Computed values

- NbGaBa2O6 in P4/mmm: DFT-LDA (remark: doubtful) m_e* 0.41 m₀